Calculated properties

SrHfCo2Ga10 (Pmmm) by MACE-MPA-0 (machine-learned potential) → formation energy from the elements -0.33 eV atom⁻¹
NbW2MoSe8 (P3m1) by DFT-r2SCAN (remark: doubtful: it includes the strain energy of another functional's geometry) → formation energy from the elements -0.72 eV atom⁻¹
cubic ZrCl (F-43m) by DFT-r2SCAN (remark: doubtful: it includes the strain energy of another functional's geometry) → formation energy from the elements -0.31 eV atom⁻¹ [measured: ZrCl (R-3m): formation enthalpy -63 kcal/mol (single crystal, 298.15 K)]
rhombohedral CdSiO<sub>3</sub> (R32) by DFT-r2SCAN → formation energy from the elements -2.03 eV atom⁻¹ [measured: CdSiO3 (monoclinic, P21/c): formation enthalpy -1189 kJ/mol (298 K)]